First-principles data

Si at the B position (site 2 of 2) in trigonal Al<sub>2</sub>BAs<sub>3</sub> (P3m1) (on 1 of 6 sublattice sites) was studied in SevenNet-l3i5 (machine-learned potential), where its substitutional energy equals -1.17 eV.
Within GGA-PBEsol, a tetragonal YInN<sub>2</sub>(100) slab (P4/nmm) (t<sub>film</sub> = 3.4 Å) is found to have an E<sub>vac</sub> − E<sub>VBM</sub> of 3.96 eV.
Within GGA-PBE, orthorhombic PbSnSSe (Pmm2) is found to have an incompressibility of 40 GPa.
trigonal InAl<sub>7</sub>N<sub>8</sub> (P3m1) was studied in HSE03, where its calculated largest eigenvalue gap in the neighborhood of the Fermi level equals 2.389 eV and its calculated gap between the highest occupied and lowest unoccupied levels equals 2.389 eV.